DFT results

H interstitial in amorphous InGaZnO₄ (cooling rate 270 K/ps), average over samples
functional: HISS
remark: a learned potential made the glass; not checked against measurements
energy below the CB edge at which the formation energies of the most stable +1 site and the most stable -1 site cross (hydride only for charge -1): -0.51 eV